First-principles data

When the (001) surface of AlPO4 (P21) (13.5 Å film) is calculated with PBE+D3 (remark: doubtful: it includes the strain energy of another functional's geometry), the surface energy σ is 0.97 J/m2.

When a V_C (q = 0) center (next to 3 Ge and 1 Si) in Si₂CGe (#6) (relative to the pure elements, supercell of 32 atoms) is calculated with PET-OMAD-S (machine-learned potential), the defect formation energy is -0.12 eV.

When an I_Se center in ordered SnS₁.₅Se₀.₅ (#44) (1/4 substitution) is calculated with PET-OMat-S (machine-learned potential), the ΔE_sub is 0.17 eV.

We ran PBE+D3 on a (001)-oriented surface of monoclinic GaAlO₃ (#12) (11.0 Å thick layer) and found that its VBM depth below vacuum is 6.81 eV.

When a (111)-oriented surface of fluorite cadmium fluoride (#225) (15.8 Å thick layer) is calculated with PBE, the VBM depth below vacuum is 8.26 eV. Experimentally, CdF2 (Fm-3m) has an ionisation energy of 11.7 eV (photoemission threshold, Ar-sputtered and annealed surface, UPS).

We ran PBE on a (11-20) film of MgZnO2 (about 8 Å thick ({110} on the underlying cubic axes), with Sn for the outermost Mg) and found that its electron affinity is 3.37 eV.

When a (100)-oriented surface of PdPtS₂ (#10) (9.2 Å thick layer) is calculated with PBEsol (remark: doubtful: it includes the strain energy of another functional's geometry), the surface energy σ is 0.72 J/m2.

We ran revPBE on a (111)-oriented surface of CoCu₃ (#221) (6.1 Å thick layer) and found that its WF is 4.15 eV.